Simulation summary

compound & space group & system & functional & remark & specific surface energy [J/m2] \\
\hline
NiPtCo$_{4}$ & No. 25 & (110)-oriented surface, 4.1 Å film & r²SCAN & - & 2.00 \\
AgLaSeTe & No. 166 & (11$\bar{2}$0)-oriented surface, 7.1 Å film & r²SCAN & - & 0.46 \\
Al$_{2}$InAs$_{3}$ & No. 9 & (010)-oriented surface, 18.5 Å film & GGA-PBEsol & - & 0.69 \\
PtK$_{2}$RbO$_{4}$ & No. 119 & (100)-oriented surface, 9.5 Å film & r2SCAN+D3(BJ)-ATM & doubtful: it includes the strain energy of another functional's geometry & 0.68 \\
Mo$_{4}$Zr & No. 87 & (100)-oriented surface, 10.7 Å film & HSEsol & doubtful: it includes the strain energy of another functional's geometry & 2.94 \\
In$_{3}$ZnAg$_{3}$ & No. 194 & (0001)-oriented surface, 8.9 Å film & HISS & doubtful: it includes the strain energy of another functional's geometry & 0.73 \\
GaNiPt$_{4}$ & No. 65 & (010)-oriented surface, 11.1 Å film & LDA (VWN) & doubtful: it includes the strain energy of another functional's geometry & 2.14 \\
NiPdSr$_{2}$As$_{4}$ & No. 38 & (010)-oriented surface, 11.1 Å film & SevenNet-l3i5 (machine-learned potential) & - & 0.60 \\
AgTa$_{8}$ & No. 139 & (110)-oriented surface, 13.6 Å film & r2SCAN+SOC & doubtful: it includes the strain energy of another functional's geometry & 2.95 \\
GaZnHf$_{4}$ & No. 124 & (101)-oriented surface, 8.1 Å film & GGA-PBEsol & - & 1.95 \\
Sn$_{4}$Ni$_{2}$Pd & No. 12 & (110)-oriented surface, 7.8 Å film & r²SCAN & - & 1.09 \\
OsZrAs & No. 189 & (10$\bar{1}$0)-oriented surface, 5.7 Å film & GGA-PBEsol & - & 2.28 \\